a-InZnO (In:Zn = 1:3), O atom (bonded to 2 In and 2 Zn; 3.20 Å from the defect) at an O vacancy (charge 0; the missing O was bonded to 1 In and 3 Zn; nearest metals Zn at 1.7 Å, In at 1.9 Å, Zn at 2.1 Å, Zn at 2.4 Å and Zn at 3.2 Å)
functional: LAK on r²SCAN geometries
remark: such values missed their lab check; a learned potential made the glass; it may ionize in a larger cell
¹⁷O quadrupole coupling constant (C_Q): 1.36 MHz